DFT results

orthorhombic germanium monotelluride was studied in hybrid DFT (HSE06), where its theoretical smallest direct gap equals 0.60 eV and its bandgap calculated with spin–orbit coupling (SOC) equals 0.51 eV. Measurements on GeTe (R3m) find an optical gap of 0.5 eV.

WTeSe [P-6m2] (start: r²SCAN) was studied in GW (G0W0@r²SCAN), where its theoretical energy band gap equals 1.02 eV.

WMoN [P-421m] was studied in DFT (PBEsol), where its bulk modulus equals 344 GPa.

a Bi<sub>2</sub>Sr<sub>7</sub>F<sub>10</sub>(103) slab [I4/mmm] was studied in DFT (r2SCAN), where its surface energy σ equals 0.58 J/m^2.

CdTe<sub>2</sub> [Pa-3] (temperature: 600, bands: hse06, carriers: electrons, doping: 19) was studied in r²SCAN's bands fitted to HSE06's (with spin-orbit coupling), where its input bandgap (HSE06+SOC) equals 0.98 eV.

Within DFT (r2SCAN), Sn<sub>2</sub>Ba<sub>6</sub>OS [P2<sub>1</sub>/c] is found to have a modulus of rigidity (G) of 16 GPa and a Young's modulus of elasticity of 42 GPa.

Within r²SCAN with the gap of G0W0@r²SCAN, with independent particles, Ca2Ga2O5 [Ima2] (gap: G0W0) is found to have a film RI at 193 nm of 2.12 and an extinction coefficient κ of the film at a wavelength of 193 nm of 0.20.

AgBaP<sub>3</sub> [P2<sub>1</sub>2<sub>1</sub>2<sub>1</sub>] was studied in DFT (r2SCAN), where its E<sub>form</sub> equals -0.59 eV atom⁻¹.